Calculated properties

We ran r2SCAN on HSE06 geometries on a nearest-neighbor Si_Hf–W_Hf pair in monoclinic hafnia (charge -1, spin 1/2, about C1 symmetry, nucleus: O with 1 Si at 1.68 Å and 2 Hf at 2.10 to 2.18 Å, 3.75 Å from the atom with the most spin) (remark: may be spin-contaminated; in a test radical the isotropic part was over 25% off the all-electron value) and found that its ¹⁷O hyperfine coupling (A_xx + A_yy + A_zz)/3 is 45.6 MHz and its anisotropic ¹⁷O hyperfine coupling constant b (A∥ = a + 2b) is 8.80 MHz.
When a nearest-neighbor La_Al–Zr_Al pair in alpha-aluminum oxide (charge +2, spin 1/2, about C1 symmetry, nucleus: O with 4 Al at 1.85 to 1.97 Å, 2.58 Å from the atom with the most spin) is calculated with HSE06 hybrid DFT, the ¹⁷O hyperfine coupling (A_xx + A_yy + A_zz)/3 is -3.51 MHz, the anisotropic ¹⁷O hyperfine coupling constant b (A∥ = a + 2b) is -4.84 MHz, the ¹⁷O quadrupolar coupling constant C_Q is 2.14 MHz, the EFG asymmetry (V_xx − V_yy)/V_zz is 0.54, the atomic spin population (Voronoi partitioning) is 0.025 electrons and the PAW-sphere s spin population of the atom is 0.001 electrons.